La₂Dy₃Ge₄ (lanthanum dysprosium germanide) in P2₁/c, #14 by DFT (r2SCAN) => formation energy -1.02 eV atom⁻¹
LiReO4 in I41/a by r2SCANh => formation energy -1.89 eV atom⁻¹; vs observed: LiReO4 (phase not stated): formation enthalpy -253.4 kcal/mol (298 K)